Calculated properties

Ge₂Mo₂O₇ (space group C2/m) by r2SCAN+U → formation enthalpy -1.87 eV atom⁻¹